Within HSE06 hybrid DFT, the As$_\text{Te}$ defect (site 1 of 2) in Mg$_3$Zn$_3$Se$_4$Te$_2$ [P3m1, #156] (1 in 6) is found to have a calculated HOMO-LUMO energy gap ΔE$_{HL}$ of 0.000 eV.
Within HSE06 hybrid DFT, the Ag$_\text{Zn}$ defect (site 1 of 2) in Mg$_3$Cd$_2$Zn$_2$O$_7$ [Cm, #8] (1 in 6) is found to have a calculated HOMO-LUMO energy gap ΔE$_{HL}$ of 1.164 eV, a total spin magnetic moment of the cell of 1 μB and a maximum local spin moment of 0.391 μB.
A neutral Se vacancy (site 2 of 2) in HfSn3S6Se2 [Pm] (24-atom cell) was studied in rVV10, where its calculated HOMO-LUMO energy gap ΔE$_{HL}$ equals 0.000 eV.
The Se$_\text{i}$[0] defect in Sn$_3$Ge$_3$Se$_5$Te [P3m1, #156] (36-atom cell) was studied in MVS, where its calculated HOMO-LUMO energy gap ΔE$_{HL}$ equals 0.000 eV.